Computed values

DFT (r2SCAN) gives Mg2GeO4 (Fd-3m) a computed smallest valence-to-conduction band gap at the same k-point of 4.049 eV. Experimentally, Mg2GeO4 (spinel, Fd-3m) has an optical gap of 5.1 eV (film, spectroscopic ellipsometry). GLLB-SC predicts that IrNaTe$_{2}$ (P6$_{3}$/mmc, no. 194) (+0.75% biaxial strain in the (0001) plane) has a computed smallest valence-to-conduction band gap at the same k-point of 1.127 eV. DFT (PBEsol) gives Cl$_{2}$HRb$_{3}$ (P$\bar{3}$m1, no. 164) a computed smallest valence-to-conduction band gap at the same k-point of 3.711 eV. r2SCAN0 predicts that As$_{2}$Na$_{4}$Zn (R$\bar{3}$m, no. 166) (-0.8% biaxial strain in the (0001) plane) has a computed smallest valence-to-conduction band gap at the same k-point of 2.261 eV. r2SCAN0 predicts that AlBiCa$_{2}$O$_{6}$ (I4/m, no. 87) (on the lattice of Sr2AlBiO6) has a computed smallest valence-to-conduction band gap at the same k-point of 3.601 eV. HSEsol gives AlAuTe$_{2}$ (I$\bar{4}$2d, no. 122) a computed smallest valence-to-conduction band gap at the same k-point of 1.042 eV. TPSSh predicts that Pb2SnSSe2 (P-3m1) has a computed smallest valence-to-conduction band gap at the same k-point of 0.433 eV. DFT (r2SCAN) gives AlBNP (P3m1, no. 156) (+0.75% biaxial strain in the (0001) plane) a computed smallest valence-to-conduction band gap at the same k-point of 1.688 eV. HSE06+D3(BJ) predicts that Al$_{4}$S$_{4}$SeTe (Cm, no. 8) has a computed smallest valence-to-conduction band gap at the same k-point of 1.768 eV. DFT-LDA predicts that Ba2SSe (P4/mmm) has a computed smallest valence-to-conduction band gap at the same k-point of 1.786 eV. HISS gives AsGa$_{3}$P$_{2}$ (C222, no. 21) (on the lattice of In3P2As) a computed smallest valence-to-conduction band gap at the same k-point of 0.593 eV. hybrid DFT (HSE06) predicts that GaAlB2N4 (R3m) (at 3 GPa) has a computed smallest valence-to-conduction band gap at the same k-point of 5.098 eV. GLLB-SC predicts that CdTe$_{2}$Zn (R3m, no. 160) has a computed smallest valence-to-conduction band gap at the same k-point of 1.319 eV. hybrid DFT (HSE06) gives CuInAl3GaO8 (R3m) (-1.5% biaxial strain in the (0001) plane, other dimensions held) a computed smallest valence-to-conduction band gap at the same k-point of 1.664 eV, an E(ε) − E(0) of 6.395 meV per atom and a mean in-plane stress (negative in compression) of -6.962 GPa. r2SCANh predicts that ClO$_{3}$ScSr$_{2}$ (P4/nmm, no. 129) (+3% uniaxial strain along [110], other dimensions held) has a computed smallest valence-to-conduction band gap at the same k-point of 5.471 eV. evGW0@r2SCAN predicts that CdMg$_{2}$O$_{4}$Zn (P$\bar{4}$m2, no. 115) (at 2 GPa) has a computed smallest valence-to-conduction band gap at the same k-point of 3.490 eV.